Simulation summary

gaseous ScCp2Cl, 10 Pa in N2 diluent (100 Pa) by r2SCAN-D4//PBE0-D3(BJ) (remark: not checked against measurements) → log10 of the equilibrium fraction of formula units that are monomers (100 °C) -2.9, log10 of the equilibrium fraction of formula units that are monomers (200 °C) -0.7, log10 of the equilibrium fraction of formula units that are monomers (300 °C) 0.0, log10 of the equilibrium fraction of formula units that are monomers (400 °C) 0.0
gaseous Cu(Me-amd), 10 Pa in 100 Pa of N2, Me-amd: N,N'-dimethylacetamidinate by r2SCAN-D4//PBE0-D3(BJ) (remark: not checked against measurements) → log10 of the equilibrium fraction of formula units that are monomers (100 °C) -24.7, log10 of the equilibrium fraction of formula units that are monomers (200 °C) -17.8, log10 of the equilibrium fraction of formula units that are monomers (300 °C) -13.4, log10 of the equilibrium fraction of formula units that are monomers (400 °C) -10.3
gaseous TiI4, 10 Pa in N2 diluent (100 Pa) by CCSD(T)//PBE0-D3(BJ) (remark: not checked against measurements) → log10 of the equilibrium fraction of formula units that are monomers (100 °C) 0.0, log10 of the equilibrium fraction of formula units that are monomers (200 °C) 0.0, log10 of the equilibrium fraction of formula units that are monomers (300 °C) 0.0, log10 of the equilibrium fraction of formula units that are monomers (400 °C) 0.0
gaseous RhCl(PF3)2, 10 Pa in N2 diluent (100 Pa) by r2SCAN-D4//PBE0-D3(BJ) (remark: not checked against measurements) → log10 of the equilibrium fraction of formula units that are monomers (100 °C) -8.5, log10 of the equilibrium fraction of formula units that are monomers (200 °C) -5.2, log10 of the equilibrium fraction of formula units that are monomers (300 °C) -3.1, log10 of the equilibrium fraction of formula units that are monomers (400 °C) -1.6
gaseous NbCl5, 10 Pa in N2 diluent (100 Pa) by ωB97M(2)//PBE0-D3(BJ) (remark: not checked against measurements) → log10 of the equilibrium fraction of formula units that are monomers (100 °C) 0.0, log10 of the equilibrium fraction of formula units that are monomers (200 °C) 0.0, log10 of the equilibrium fraction of formula units that are monomers (300 °C) 0.0, log10 of the equilibrium fraction of formula units that are monomers (400 °C) 0.0
gaseous HfF4, 10 Pa in N2 diluent (100 Pa) by ωB97M(2)//PBE0-D3(BJ) (remark: not checked against measurements) → log10 of the equilibrium fraction of formula units that are monomers (100 °C) -1.6, log10 of the equilibrium fraction of formula units that are monomers (200 °C) -0.1, log10 of the equilibrium fraction of formula units that are monomers (300 °C) 0.0, log10 of the equilibrium fraction of formula units that are monomers (400 °C) 0.0
gaseous NbI5, 10 Pa in N2 diluent (100 Pa) by ωB97M-V//PBE0-D3(BJ) (remark: not checked against measurements) → log10 of the equilibrium fraction of formula units that are monomers (100 °C) 0.0, log10 of the equilibrium fraction of formula units that are monomers (200 °C) 0.0, log10 of the equilibrium fraction of formula units that are monomers (300 °C) 0.0, log10 of the equilibrium fraction of formula units that are monomers (400 °C) 0.0
gaseous RhCl(CO)2, 10 Pa in N2 diluent (100 Pa) by PBE0-D3(BJ) (remark: not checked against measurements) → log10 of the equilibrium fraction of formula units that are monomers (100 °C) -9.4, log10 of the equilibrium fraction of formula units that are monomers (200 °C) -5.9, log10 of the equilibrium fraction of formula units that are monomers (300 °C) -3.6, log10 of the equilibrium fraction of formula units that are monomers (400 °C) -2.0
gaseous MoO2F2, 10 Pa in N2 diluent (100 Pa) by PBE0-D3(BJ) (remark: not checked against measurements) → log10 of the equilibrium fraction of formula units that are monomers (100 °C) 0.0, log10 of the equilibrium fraction of formula units that are monomers (200 °C) 0.0, log10 of the equilibrium fraction of formula units that are monomers (300 °C) 0.0, log10 of the equilibrium fraction of formula units that are monomers (400 °C) 0.0
gaseous AlH(CH3)2, 10 Pa in N2 diluent (100 Pa) by CCSD(T)//PBE0-D3(BJ) (remark: not checked against measurements) → log10 of the equilibrium fraction of formula units that are monomers (100 °C) -3.4, log10 of the equilibrium fraction of formula units that are monomers (200 °C) -1.2, log10 of the equilibrium fraction of formula units that are monomers (300 °C) -0.1, log10 of the equilibrium fraction of formula units that are monomers (400 °C) 0.0
gaseous Al(N(CH3)2)3, 10 Pa in 100 Pa of N2 by PBE0-D3(BJ) (remark: not checked against measurements) → log10 of the equilibrium fraction of formula units that are monomers (100 °C) -7.0, log10 of the equilibrium fraction of formula units that are monomers (200 °C) -4.0, log10 of the equilibrium fraction of formula units that are monomers (300 °C) -2.0, log10 of the equilibrium fraction of formula units that are monomers (400 °C) -0.7
gaseous WCl5, 10 Pa in 100 Pa of N2 by CCSD(T)//PBE0-D3(BJ) (remark: not checked against measurements; spin-orbit coupling is treated only roughly; a ground state's spin is unsure) → log10 of the equilibrium fraction of formula units that are monomers (100 °C) 0.0, log10 of the equilibrium fraction of formula units that are monomers (200 °C) 0.0, log10 of the equilibrium fraction of formula units that are monomers (300 °C) 0.0, log10 of the equilibrium fraction of formula units that are monomers (400 °C) 0.0
gaseous TaI5, 10 Pa in N2 diluent (100 Pa) by PBE0-D3(BJ) (remark: not checked against measurements) → log10 of the equilibrium fraction of formula units that are monomers (100 °C) 0.0, log10 of the equilibrium fraction of formula units that are monomers (200 °C) 0.0, log10 of the equilibrium fraction of formula units that are monomers (300 °C) 0.0, log10 of the equilibrium fraction of formula units that are monomers (400 °C) 0.0
gaseous TiCl4, 10 Pa in N2 diluent (100 Pa) by CCSD(T)//PBE0-D3(BJ) (remark: not checked against measurements) → log10 of the equilibrium fraction of formula units that are monomers (100 °C) 0.0, log10 of the equilibrium fraction of formula units that are monomers (200 °C) 0.0, log10 of the equilibrium fraction of formula units that are monomers (300 °C) 0.0, log10 of the equilibrium fraction of formula units that are monomers (400 °C) 0.0
gaseous RuCl4, 10 Pa in N2 diluent (100 Pa) by r2SCAN-D4//PBE0-D3(BJ) (remark: not checked against measurements; a ground state's spin is unsure) → log10 of the equilibrium fraction of formula units that are monomers (100 °C) -1.4, log10 of the equilibrium fraction of formula units that are monomers (200 °C) -0.1, log10 of the equilibrium fraction of formula units that are monomers (300 °C) 0.0, log10 of the equilibrium fraction of formula units that are monomers (400 °C) 0.0
gaseous Al(CH3)2Cl, 10 Pa in 100 Pa of N2 by r2SCAN-D4//PBE0-D3(BJ) (remark: not checked against measurements) → log10 of the equilibrium fraction of formula units that are monomers (100 °C) -2.1, log10 of the equilibrium fraction of formula units that are monomers (200 °C) -0.3, log10 of the equilibrium fraction of formula units that are monomers (300 °C) 0.0, log10 of the equilibrium fraction of formula units that are monomers (400 °C) 0.0
gaseous NbF5, 10 Pa in 100 Pa of N2 by ωB97M(2)//PBE0-D3(BJ) (remark: not checked against measurements) → log10 of the equilibrium fraction of formula units that are monomers (100 °C) -0.8, log10 of the equilibrium fraction of formula units that are monomers (200 °C) 0.0, log10 of the equilibrium fraction of formula units that are monomers (300 °C) 0.0, log10 of the equilibrium fraction of formula units that are monomers (400 °C) 0.0
gaseous WOF4, 10 Pa in N2 diluent (100 Pa) by CCSD(T)//PBE0-D3(BJ) (remark: not checked against measurements) → log10 of the equilibrium fraction of formula units that are monomers (100 °C) 0.0, log10 of the equilibrium fraction of formula units that are monomers (200 °C) 0.0, log10 of the equilibrium fraction of formula units that are monomers (300 °C) 0.0, log10 of the equilibrium fraction of formula units that are monomers (400 °C) 0.0
gaseous RuOF4, 10 Pa in N2 diluent (100 Pa) by r2SCAN-D4//PBE0-D3(BJ) (remark: not checked against measurements) → log10 of the equilibrium fraction of formula units that are monomers (100 °C) 0.0, log10 of the equilibrium fraction of formula units that are monomers (200 °C) 0.0, log10 of the equilibrium fraction of formula units that are monomers (300 °C) 0.0, log10 of the equilibrium fraction of formula units that are monomers (400 °C) 0.0